Computed values

r²SCAN ΔSCF gives the nearest metal to an H on metal at an O vacancy holding one H (charge -1; with two electrons trapped on metals) in amorphous In-Ga-Zn oxide (In:Ga:Zn = 2:1:2) (remark: not checked against measurements; a learned potential made the glass; without the cell's charged background, about 0.2 eV higher per unit of positive charge; some sites may ionize in a larger cell; most sites are probably less stable than at charge +1) an average Zn 2p binding energy shift for 7 sites occupied by Zn, with respect to the Zn average in the defect-free film of 0.22 eV, a ΔE_B(Zn 2p) relative to the Zn average in the defect-free film (minimum of 7 Zn sites) of -0.04 eV and a shift in Zn 2p core-electron binding energy (ΔCEBE) from the Zn average of the film without defects, maximum of 7 zinc sites of 0.56 eV.